Calculated properties

## B2 AlCo (space group Pm-3m), Pb on the Al site (Pb_Al), substitution level 1/16
DFT (LDA) results
remark: doubtful: it includes the strain energy of another functional's geometry
substitution energy E_sub: 3.68 eV

## Zn4KP3 (space group R-3m), Cu on the Zn site (Cu_Zn) (4-fold site), substitution level 1/16
r2SCAN+D4+SOC results
remark: doubtful: it includes the strain energy of another functional's geometry
substitution energy E_sub: 0.54 eV

## Sn3S3Se2Te (space group P1), Bi on the Te site (Bi_Te), substitution level 1/4
r2SCAN+D3(BJ)-ATM results
remark: doubtful: it includes the strain energy of another functional's geometry
substitution energy E_sub: 0.79 eV

## Nb2Mo2S5Se3 (space group P1), P substituting for Se (site 1 of 3), 1 in 6
r2SCAN+D3(BJ) results
substitution energy E_sub: 1.48 eV

## CoPSe (space group Pca21), Si on the P site (Si_P), substitution level 1/8
DFT-PBEsol results
substitution energy E_sub: 1.09 eV

## BiSbAs2 (space group Pm), Sn substituting for As (next to 2 Bi and 4 Sb), 1 in 16
r2SCAN+SOC results
remark: doubtful: it includes the strain energy of another functional's geometry
substitution energy E_sub: 0.22 eV

## AlGa2AsSe3 (space group Cm), Hg on the Al site (Hg_Al), substitution level 1/6
MACE-MPA-0 (machine-learned potential) results
substitution energy E_sub: 1.78 eV

## Al2Ru3La5 (space group I213), Ir on the Ru site (Ir_Ru), substitution level 1/12
DFT-r2SCAN results
substitution energy E_sub: -1.03 eV

## ordered Ge0.125Si0.875 (space group C2/m), Sb on the Ge site (Sb_Ge), substitution level 1/6
PET-MAD-S 1.6 (machine-learned potential) results
substitution energy E_sub: 0.88 eV

## Nb10Ti (space group C2/m), Sc on the Nb site (Sc_Nb) (site 1 of 5), substitution level 1/30
DFT-HSE06 results
remark: doubtful: it includes the strain energy of another functional's geometry
substitution energy E_sub: 0.52 eV

## ZrSe2 (space group P4/nmm), Bi substituting for Se (8-fold site), 1 in 16
PET-OMat-S (machine-learned potential) results
substitution energy E_sub: 2.37 eV

## ordered Hf0.5Ti0.5WSi2 (space group Pm), Al on the Si site (Al_Si) (site 1 of 4), substitution level 1/16
r2SCAN+SOC results
remark: doubtful: it includes the strain energy of another functional's geometry
substitution energy E_sub: 0.58 eV

## ordered CsCl0.75Br0.25 (space group Cmmm), I on the Cl site (I_Cl) (site 2 of 2), substitution level 1/12
SCAN+rVV10 results
remark: doubtful: it includes the strain energy of another functional's geometry
substitution energy E_sub: 0.81 eV

## CuO (space group P42/mmc), Mo on the Cu site (Mo_Cu), substitution level 1/16
r2SCAN+rVV10 results
remark: doubtful: it includes the strain energy of another functional's geometry
substitution energy E_sub: -2.05 eV

## triclinic CuWO4 (space group P-1), Ta substituting for W, 1 in 4
GAM results
remark: not the ground state; doubtful: it includes the strain energy of another functional's geometry
substitution energy E_sub: -0.62 eV

## ordered In0.625Al0.375As0.5Sb0.5 (space group R3m), Te on the Sb site (Te_Sb) (site 4 of 4), substitution level 1/12
DFT-HSE06 results
remark: doubtful: it includes the strain energy of another functional's geometry
substitution energy E_sub: 0.40 eV

## Sc5TeSe5 (space group P-1), Br on the Se site (Br_Se) (site 3 of 3), substitution level 1/15
r2SCAN+SOC results
remark: doubtful: it includes the strain energy of another functional's geometry
substitution energy E_sub: 0.80 eV

## Zr2B (space group R-3m), C substituting for B, 1 in 8
AM05 results
remark: doubtful: it includes the strain energy of another functional's geometry
substitution energy E_sub: 1.37 eV

## SrN6 (space group Fddd), S on the N site (S_N) (3-fold site), substitution level 1/36
MACE-MPA-0 (machine-learned potential) results
remark: doubtful: this method may have relaxed the cell to another structure than the given one
substitution energy E_sub: 1.26 eV

## antiperovskite SnSr3O, Si on the Sn site (Si_Sn), substitution level 1/7
DFT-HSE06 results
remark: doubtful: it includes the strain energy of another functional's geometry
substitution energy E_sub: 1.16 eV

## Cu3Pt2 (space group P42/m), Ga on the Pt site (Ga_Pt), substitution level 1/12
PET-OMat-S (machine-learned potential) results
substitution energy E_sub: -0.82 eV

## Al2InB2As5 (space group Cm), Pb on the Al site (Pb_Al) (site 2 of 2), substitution level 1/6
SOGGA results
substitution energy E_sub: 2.22 eV

## CaCsI3 (space group Cmcm), Se on the I site (Se_I) (5-fold site), substitution level 1/18
r2SCAN+D3(BJ) results
remark: doubtful: it includes the strain energy of another functional's geometry
substitution energy E_sub: 2.20 eV

## ordered Zr0.5Ti0.5Te2 (space group P2/m), Ni on the Ti site (Ni_Ti), substitution level 1/4
MACE-MPA-0 (machine-learned potential) results
remark: doubtful: it includes the strain energy of another functional's geometry
substitution energy E_sub: 2.45 eV